Calculated properties

triclinic Ba2P2TeO9 (P-1, #2), T/K = 600 by r²SCAN → third-order anharmonic force in classically sampled thermal configurations as a percent of the harmonic force 19, percentage contribution of four-phonon processes to the scattering of heat-carrying phonons 34, percentage contribution of tunneling to thermal conductivity 46
trigonal ScInIrO6 (P-31c, #163) by r²SCAN → root-mean-square displacement of Sc along one axis at 298 K 0.074 Å, root-mean-square displacement of In along one axis at 298 K 0.067 Å, root-mean-square displacement of Ir along one axis at 298 K 0.055 Å, root-mean-square displacement of O along one axis at 298 K 0.078 Å
orthorhombic PNF2 (Cmc2_1, #36) by r2SCAN+rVV10 → avg. on-site spring constant k of P 1004 N/m, avg. on-site spring constant k of N 567 N/m, avg. on-site spring constant k of F 250 N/m
monoclinic Zr2TiPd4As4 (Pm, #6), holes in the valence band by r2SCAN+SOC (remark: The undoped crystal's own electrons and holes change the coefficient by 10 μV/K or more up to 10²⁰ per cm³ at 300 K, up to 10²¹ at 600 K and up to 10²¹ at 900 K, and the second set's often at heavier doping and lower temperature too. Those values, of which some even have their sign reversed, hang on the overlap, and on giving electrons and holes the same relaxation time. r2SCAN can close a real gap. HSE06 gives these bands no gap) → maximum PF/τ at 300 K 1.7 ×10¹⁰ W/(m K² s), maximum PF/τ at 600 K 2.8 ×10¹⁰ W/(m K² s), maximum PF/τ at 900 K 3.0 ×10¹⁰ W/(m K² s)
CsCl-type ZrOs by r²SCAN → ρ(300 K) 4.1 μΩ·cm
trigonal LaPtAlO6 (P312, #149), T/K = 600 by r²SCAN → lattice component of thermal conductivity (κl) 2.1 W/mK, lattice thermal conductivity κ_pure of isotopically pure material 2.1 W/mK, lattice thermal conductivity of a polycrystal with 100 nm grains 1.8 W/mK, lattice thermal diffusivity αL 0.70 mm²/s, CV per unit volume 2.95 MJ/(m³ K), anharmonic phonon linewidth as a percentage of phonon frequency (weighted by heat capacity) 3.7
fluorapatite (calcium fluoride phosphate) by r²SCAN → first-neighbor distance r(P–O) 1.54 Å, first-neighbor distance r(Ca–F) 2.30 Å, first-neighbor distance r(Ca–O) 2.34 Å
wurtzite MgTe (P63mc) by r2SCAN and r2SCAN+rVV10 (remark: signs depend on the cell's orientation) → electrooptic constant r33 -0.65 pm/V, electrooptic constant r51 0.57 pm/V, electrooptic constant r13 0.54 pm/V
LiSr2CoN2 (P42/mnm) by r²SCAN → distance to the convex hull 0.0 meV per atom, E_coh 3.90 eV per atom, mass density 4.21 g cm⁻³
InGaSb2 (I-42d), electrons by HSE06+SOC → 600 K Seebeck coefficient when doped to 1e+18 carriers per cubic centimeter -175 μV/K, 600 K Seebeck coefficient when doped to 1e+19 carriers per cubic centimeter -123 μV/K
monoclinic europium thiosilicate (P2_1/m, #11) by HSE06 → ion-clamped dielectric constant 4.96, n 2.23, birefringence 0.046, sub-bandgap reflectance 0.145, electronic dipole polarizability 22.5 Å³ per formula unit
cubic Rb2PtH6 (Fm-3m, #225) by r²SCAN → max. phonon frequency 2131 1/cm, mean vibrational frequency 776 1/cm, Debye temperature θD from the average phonon frequency 1488 K, widest gap in the phonon density of states 816 1/cm, zero-point vibrational energy 144.3 meV per atom, specific heat at constant volume at 298 K 0.311 J/(g K)
triclinic BaSr2Ge3O9 (P-1, #2), T/K = 600 by r²SCAN → phonon thermal conductivity in the a direction inside one 100 nm grain 0.93 W/mK, intragranular κ_lat along the b axis (grain size 100 nm) 0.93 W/mK, intragranular κ_lat along the c axis (grain size 100 nm) 0.97 W/mK
orthorhombic C4H4CuN3O3 (Pnma, #62) by HSE06 → ion-clamped dielectric constant 3.45, n 1.86, birefringence 0.554, sub-bandgap reflectance 0.090, electronic dipole polarizability 16.1 Å³ per formula unit
Ba2CaGa2P4 (C2/m), at 300 K by r2SCAN+rVV10 → median phonon group velocity (heat-carrying modes, κ_max direction) 1.6 km/s, median lifetime of the phonons responsible for heat conduction along the easiest heat-flow direction 9.0 ps
InP2S6 (R3), at 300 K by r2SCAN+rVV10 (remark: metallic, and in good metals electrons carry most of the heat; the lattice part leaves out scattering by electrons, so may be too high) → phonon thermal conductivity in the a direction inside one 100 nm grain 2.1 W/mK, intragranular κ_lat along the b axis (grain size 100 nm) 2.1 W/mK, intragranular κ_lat along the c axis (grain size 100 nm) 0.59 W/mK
hexagonal CaAs (P-62m, #189) by r2SCAN+rVV10 → frequency-pressure slope of the highest phonon mode 6.2 cm-1/GPa, mode Grüneisen parameter of the highest-frequency phonon 1.27, minimum phonon Gruneisen parameter with a low-frequency cutoff of 50 cm-1 0.5, bulk modulus B 52 GPa
ilmenite-type cobalt(II) titanate by r2SCAN+U → mean vibrational wavenumber of the Co sublattice 202 1/cm, mean vibrational wavenumber of the Ti sublattice 321 1/cm, mean vibrational wavenumber of the O sublattice 439 1/cm
B-phase vanadium dioxide by r2SCAN+U (remark: has imaginary modes) → minimum phonon frequency (negative if imaginary) -119 1/cm
SrZnBi2 (I4/mmm) by r2SCAN+SOC (remark: The undoped crystal's own electrons and holes change the coefficient by 10 μV/K or more up to 10²⁰ per cm³ at 300 K, up to 10²¹ at 600 K and up to 10²¹ at 900 K, and the second set's often at heavier doping and lower temperature too. Those values, of which some even have their sign reversed, hang on the overlap, and on giving electrons and holes the same relaxation time. r2SCAN can close a real gap. HSE06 gives these bands no gap) → S (undoped, τ ∝ 1/DOS, 300 K) 9 μV/K, S (undoped, τ ∝ 1/DOS, 600 K) -29 μV/K, S (undoped, τ ∝ 1/DOS, 900 K) -51 μV/K
AgAlGe2O6 (C2/c) by r²SCAN → mean vibrational wavenumber of the Ag sublattice 83 1/cm, mean vibrational wavenumber of the Al sublattice 474 1/cm, mean vibrational wavenumber of the Ge sublattice 300 1/cm, mean vibrational wavenumber of the O sublattice 472 1/cm
hexagonal LiTcO4·3H2O (P6_3mc, #186) by r2SCAN+rVV10 → calculated Eg (direct) 3.97 eV
ScO2 (C2/m), holes by r2SCAN+SOC → maximum PF/τ at 300 K 20 ×10¹⁰ W/(m K² s), maximum PF/τ at 600 K 44 ×10¹⁰ W/(m K² s), maximum PF/τ at 900 K 61 ×10¹⁰ W/(m K² s)
high-temperature Ru2Ge3, conduction electrons by r2SCAN+SOC (remark: The undoped crystal's own electrons and holes change the coefficient by 10 μV/K or more up to 10¹⁹ per cm³ at 600 K and up to 10²⁰ at 900 K, and the second set's often at heavier doping and lower temperature too. Those values, of which some even have their sign reversed, hang on the gap, and on giving electrons and holes the same relaxation time. HSE06 gives these bands a gap of 0.78 eV) → maximum PF/τ at 300 K 14 ×10¹⁰ W/(m K² s), maximum PF/τ at 600 K 35 ×10¹⁰ W/(m K² s), maximum PF/τ at 900 K 50 ×10¹⁰ W/(m K² s)